WSeS (P-6m2), Mo substituting for W (next to 6 Se), 1 in 12
functional: LDA
remark: doubtful: it includes the strain energy of another functional's geometry
ΔE_sub: -0.5 eV

SrSiO3 (Pm-3m, No. 221), Sb-on-Si substitution (SbSi), 1-in-8 replacement
functional: WC
remark: doubtful: it includes the strain energy of another functional's geometry
ΔE_sub: 5.9 eV

InTe (P63/mmc), Zn substituting for In, 1 in 16
functional: r²SCAN+rVV10
remark: doubtful: it includes the strain energy of another functional's geometry
ΔE_sub: 0.5 eV

Si6CGe5 (Pmm2, No. 25), Sb-on-Si substitution (SbSi) (site 2 of 4), 1-in-12 replacement
functional: PET-OMat-S (machine-learned potential)
ΔE_sub: 0.0 eV